Computed values

1. cubic NF3 (nitrogen(III) fluoride) [#196]: BSE on r2SCAN F K-edge linear dichroism 0.00 Mb, Bethe-Salpeter exciton binding energy Eb of the first F 1s absorption peak 9.4 eV